r2SCAN run on interface between Sc5Si3 and Si(111), with Ge segregated at the interface finished: interface energy = 0.57 J/m²
r2SCAN+rVV10 with HSE06 band edges run on B6As(10-11)/SrO(100) heterojunction finished: valence offset (film less substrate) = -0.70 eV, conduction offset (film less substrate) = -2.09 eV
r2SCAN run on interface between LaSi and Si(001), with Te segregated at the interface finished: interface energy = 0.45 J/m²
r2SCAN run on SiO2(amorphous)/HfO2(largely crystalline) with a layer of 75% Ba–25% Po mixed oxide (remark: a learned potential made the glass) finished: added thickness = 3.170 Å, energy per cation from its crystalline oxide = -1.190 eV